Calculated properties

r2SCAN predicts that a dilute solid solution of hafnium in Ti₈CN₂ (C2/m, monoclinic) has an enthalpy of solution of Hf substituting for Ti of -0.13 eV, an E_sol(Hf_Ti) at the solubility limit of -0.06 eV and a change in supercell volume on replacing one titanium atom with hafnium of 4.0 Å^3.